Computed values

* PtCl₂(CO)₂ + CH₄ → PtH(CH₃)Cl₂(CO)₂ (gas phase, oxidative addition): PW6B95-D3(BJ)//ωB97X-D3(BJ) (remark: the same calculation in ωB97M-V missed its lab check on activation energies) activation enthalpy ΔH‡ at 298 K for the singlet pathway from isolated reactants 226.7 kJ mol⁻¹
* Si-substituted ZnO (P63mc, Zn-site dopant fraction 2.78%, dopant concentration 1.2×10²¹ cm⁻³), regularly spaced neutral dopants, constrained to the pristine r2SCAN cell, no SO coupling: LAK on r2SCAN geometries (remark: the same calculation in HSE06 missed its lab check) free-carrier optical mass for light polarised along c (rigid-band host, equal electron concentration) 0.549 m_0, optical effective mass for E ⊥ c (pure host, rigid bands, equal electron count) 0.567 m_0
* bare Ru(0001) surface, reaction [C4H10O3P]* + HfI4 → I* + [C4H10O3P]HfI3* at a full inhibitor layer of butylphosphonic acid (bound by BuPO3H2 → PC4H10O3* + ½ H2; 5.7 per nm²), less one molecule per cell,, in-plane cell area 1.57 nm²: rev-vdW-DF2//r2SCAN+rVV10 (remark: not checked against measurements; includes a rearrangement of the surface; the reference layer relaxed to a lower form; the top may be a constrained point on the way into the layer) TS energy relative to separated reactants 1.09 eV
* V_O + 2 F near the a-HfO₂/a-InGaZn₄O₇ interface, 2.7 Å from interface 1 on the amorphous InGaZn₄O₇ side: HISS (remark: one site in one model; includes a wider rearrangement of the stack; a lower structure may be missing; not checked against measurements) binding energy against dissociation into 2 free F atoms (positive = bound), at E_F = E_V of amorphous InGaZn₄O₇ 3.45 eV, E_B (positive = exothermic binding) from 2 atomic F, midgap E_F in a-InGaZn₄O₇ 6.85 eV, binding energy against dissociation into 2 free F atoms (positive = bound), at E_F = E_C of amorphous InGaZn₄O₇ 10.24 eV
* hydroxylated bixbyite In2O3(111), with 3.4 bridging OH per nm², after adsorbing 0.6 HCl per nm², 1.78 nm² cell: HSE06//r2SCAN+rVV10 (remark: a rebuilt layer, which a real surface needn't reach) E_VBM − E_vac for the upper half of the slab -6.77 eV, lowest unoccupied eigenvalue of the upper half of the slab, aligned to the vacuum level -4.04 eV
* p(2×1)-O/Mo(110) (0.5 ML, threefold hollow), surface Mo atom (bonded to 2 O and 10 Mo, and to C of the adsorbate; 1.1 Å below the adsorbate-free surface's top heavy atom) beside intact adsorbed HfCp2Me2, at a coverage of 0.89/nm²: PBEsol ΔSCF on r2SCAN+rVV10 geometries (remark: its lab check passed, but had no case like this; at best metastable, as a reacted form is lower) E_B(Mo 3d5/2) (E_F = 0, calibrated to one experimental line) 228.30 eV, Mo 3d5/2 core-level shift with respect to the substrate line 0.40 eV
* gaseous Al(CH2tBu)Cl2, name: dichloro(neopentyl)aluminium: PBE0-D3(BJ)//ωB97X-D3(BJ) ionisation energy (vertical) 9.85 eV, adiabatic ionization potential 8.97 eV
* indium gallium zinc oxide [R3m], direction-averaged value for an ordered approximant: HSE06 (partly with r2SCAN force constants) + Boltzmann transport (3- and 4-phonon and isotope scattering) (remark: not checked against measurements; the real, disordered material conducts heat much less well) lattice thermal conductivity at 300 K with a boundary scattering length of 20 nm 5.90 W/(m K), lattice thermal conductivity at 300 K with a boundary scattering length of 100 nm 10.8 W/(m K), lattice thermal conductivity at 300 K with a boundary scattering length of 1000 nm 18.3 W/(m K)
* clean TiN (100) facet, tetrakis(dimethylamido)hafnium adsorbed on a full inhibitor layer of acetylacetone (enol) (bound by Hacac → C5H7O2* + ½ H2; 3.4 per nm²), in-plane cell area 1.78 nm²: rev-vdW-DF2//r2SCAN+rVV10 (remark: not checked against measurements; its electronic state is in doubt) molecular ΔE_ads (negative for binding) -0.60 eV
* intermediate in the aqueous cleavage of the B-O bond of [B(OH)3-OSiH3]⁻ (a cluster model of borosilicate glass) by water (helped by H3PO4), 3 further explicit waters, etchant at 1 mol/L, dissociative path; at this point: with the bond broken and nothing in its place: B3LYP-D4/C-PCM B(central)–O(leaving) bond length 5.013 Å
* ML MoSe₂ atop polar ML CuBiP₂Se₆, 2x2 on 1x1, misfit strain in the polar layer, its P away from MoSe₂, Cu-free side at the interface: optB86b-vdW (remark: not checked against measurements) VB edge position relative to E_vac on the upper side -5.482 eV, E_C − E_vac,top -4.756 eV
* interface between two C11b WSi₂(110) slabs with an interlayer of 7.1 N atoms per nm², bottom layer named first, in-plane close-packed directions parallel: LAK + Landauer transport (remark: the same calculation in r2SCAN missed its lab check on sharp joins of pure metals; an idealized interface; sensitive to the cell, as the crystal has few channels; a lower structure may exist) specific resistance (resistance × area) 13.4 fΩ m², mean electron reflection probability 63.3 %, Landauer conductance per unit area 0.04740 ×10¹⁵ S/m²
* free-standing (011) slab of monoclinic (P21/c) HfO₂ with 8 cation layers, uncapped, lattice free to relax in plane, pre-relaxation areas: HSE06 on r2SCAN+rVV10 geometries (remark: not checked against measurements; the k-mesh can miss a band edge) bulk-referenced electron affinity (average of the two surfaces) 1.46 eV
* gadolinium-doped wurtzite GaN (8.33% of cation sites), Ga₄₄Gd₄N₄₈ SQS (one configuration), (0001) film strained biaxially by -1%, homogeneous +P to -P or reverse switching through the layered hexagonal structure: PBEsol (remark: the same calculation in r2SCAN+rVV10 missed its lab check; real films switch at far lower fields) intrinsic E_c from the steepest slope of the path (forward) 42.9 MV/cm, backward-switching intrinsic E_c, from the steepest gradient of the energy–polarization path 42.8 MV/cm
* free pair of neutral scandium and titanium atoms, pair energy minus the sum of the isolated-atom energies, lowest state found: scalar-relativistic LDA (remark: not checked against measurements) interaction energy at a separation of 1.8 Å -2.506 eV, interaction energy at a separation of 2 Å -2.990 eV
* Si₀.₅Ge₀.₅(100)-(2×1), with one F on each dimer atom, etch step (*Si)2(*SiF)GeF + F(g) → (*Si)(*SiF)GeF2 + *Si• (F• breaking the Ge-Si back bond, from the Ge side), site with one Ge atom initially bonded to one F (1.74 Å) and three Si (2.40, 2.41, 2.46 Å), 1.22 nm² surface cell: rev-vdW-DF2//r2SCAN+rVV10 (remark: not checked against measurements; its electronic state is in doubt; one random arrangement of the alloy) reaction energy with the separated reactants as the zero of energy -3.11 eV